Computed values

Within PET-OMat-S (machine-learned potential), rhombohedral Al₆BP₇ (space group R3m, No. 160) is found to have a B_0 of 87 GPa.
Within MACE-MPA-0 (machine-learned potential), Al3BN3Sb (space group P3m1) (remark: doubtful: the cell is unstable against strain in DFT) is found to have a B_0 of 124 GPa.